bare monoclinic ZrO2(-111), surface Zr atom (bonded to 5 O, and to C of the adsorbate; 1.0 Å below the adsorbate-free surface's top heavy atom) beside reacted CF2 (split into CF (on O and Zr) and F (on Zr)), coverage 0.75 per nm²
functional: r²SCAN ΔSCF on r²SCAN+rVV10 geometries
remark: its lab check passed, but had no case like this; its calibration, in a metal, may not carry over; other products may be lower; less sure for a transition metal in a compound
Zr 3d5/2 binding energy (referenced to the vacuum level of the adsorbate-free surface, calibrated to one measured line): 186.67 eV

Si$_{0.5}$Ge$_{0.5}$(100)-(2×1) slab whose dimer atoms each carry one H, Zr atom (in Cl3Zr; bonded to 3 Cl, and to Si of the surface) of the adsorbed product of the step Si-H* + ZrCl4 → Si-ZrCl3* + HCl, surface coverage 0.82 nm⁻²
functional: r²SCAN ΔSCF on r²SCAN+rVV10 geometries
remark: its lab check passed, but had no case like this; one random arrangement of the alloy; its calibration, in a metal, may not carry over; the product may have lower forms; less sure, as electrons probably drifted into a level that the hole pulls down; less sure for a transition metal in a compound
Zr 3d5/2 binding energy (referenced to the vacuum level of the adsorbate-free surface, calibrated to one measured line): 186.19 eV

amorphous Ta$_2$O$_5$ with 4.7 OH groups/nm², Zr atom (in C9H17N2Zr; bonded to 2 N and 5 C, and to O of the surface) of the adsorbed product of the step O-H* + ZrCp(NMe2)3 → O-Zr(C5H5)(NMe2)2* + HNMe2, surface coverage 0.79 nm⁻²
functional: r²SCAN ΔSCF on r²SCAN+rVV10 geometries
remark: its lab check passed, but had no case like this; one small patch, and a learned potential made the glass; the surface is metastable, as it has a lower form; its calibration, in a metal, may not carry over; the product may have lower forms; less sure for a transition metal in a compound
Zr 3d5/2 binding energy (referenced to the vacuum level of the adsorbate-free surface, calibrated to one measured line): 185.63 eV

α-cristobalite SiO$_2$(101) with 4.9 Q³ silanols/nm², Zr atom (in a molecule with no bond to the surface; bonded to 3 N and 5 C) of intact adsorbed ZrCp(NMe2)3, surface coverage 0.61 nm⁻²
functional: PBEsol ΔSCF on r²SCAN+rVV10 geometries
remark: its lab check passed, but had no case like this; its calibration, in a metal, may not carry over; at best metastable, as a reacted form is lower; less sure for a transition metal in a compound
Zr 3d5/2 binding energy (referenced to the vacuum level of the adsorbate-free surface, calibrated to one measured line): 185.90 eV

AlN(0001), with OH on three in four of the top Al atoms and H2O on the rest, Zr atom (bonded to 4 Cl, and to 3 O of the surface) of intact adsorbed ZrCl4, coverage 1.00 per nm²
functional: r²SCAN ΔSCF on r²SCAN+rVV10 geometries
remark: its lab check passed, but had no case like this; the slab has an unscreened polarization field; the surface is metastable, as it has a lower form; partly dissociated, with a bond stretched by over 18%; the slab's own field lowers the top's lines by roughly 0.55 eV against the substrate's; its calibration, in a metal, may not carry over; a bond of the surface opens; less sure for a transition metal in a compound
Zr 3d5/2 binding energy (referenced to the vacuum level of the adsorbate-free surface, calibrated to one measured line): 187.17 eV

bare (100)-oriented germanium surface with asymmetric dimers in a primitive (2×2) pattern, Zr atom (bonded to 4 Cl, and to Ge of the surface) of intact adsorbed ZrCl4, surface coverage 0.78 nm⁻²
functional: PBEsol ΔSCF on r²SCAN+rVV10 geometries
remark: its lab check passed, but had no case like this; its calibration, in a metal, may not carry over; less sure, as electrons probably drifted into a level that the hole pulls down; less sure for a transition metal in a compound
Zr 3d5/2 binding energy (referenced to the vacuum level of the adsorbate-free surface, calibrated to one measured line): 185.85 eV

clean (111) surface of iridium, Zr atom (bonded to 4 N, and to 2 Ir of the surface) of intact adsorbed Zr(NEtMe)4, surface coverage 0.63 nm⁻²
functional: RPBE ΔSCF on r²SCAN+rVV10 geometries
remark: its lab check passed, but had no case like this; its calibration, in a metal, may not carry over; less sure for a transition metal in a compound
BE(Zr 3d5/2) relative to the Fermi edge with single-line experimental calibration: 180.04 eV

F–Si(100)(2×1) with one Si–F bond per dimer atom, Zr atom (in C8H24N4Zr; bonded to 4 N, and to 2 F of the surface) of reacted Zr(NMe2)4 (split into C4H12F2N2Zr (with F2 from the slab, with no bond to the surface) and 2 × C2H6N (on Si)), surface coverage 0.85 nm⁻²
functional: HSE06 ΔSCF on r²SCAN+rVV10 geometries
remark: its lab check passed, but had no case like this; its calibration, in a metal, may not carry over; other products may be lower; less sure for a transition metal in a compound
Zr 3d5/2 binding energy (referenced to the vacuum level of the adsorbate-free surface, calibrated to one measured line): 186.75 eV